Calculated properties

AuGeAs (P2$_1$3)
functional: PBE
calculated VBM–CBM gap: 0.00 eV